We ran HSE on N on Ge's site with added H near the interface of pseudomorphic Si0.5Ge0.5 on Si(001) (in the Si0.5Ge0.5, 3.1 Å away from interface 1) (remark: one site in one model; not checked against measurements) and found that its binding energy (positive if bound) relative to interstitial H 8.1 Å into the Si0.5Ge0.5 (Fermi level at the CBM of Si0.5Ge0.5) is 1.26 eV.